DFT results

- wurtzite AlN with 8.33% La on the cation sublattice, (0001)-oriented film at +1% biaxial strain, single Al44La4N48 special quasirandom structure, monodomain: r2SCAN+rVV10 (remark: this method missed its lab check) piezoelectric constant d33,f of a clamped film (along its normal) 5.38 pm/V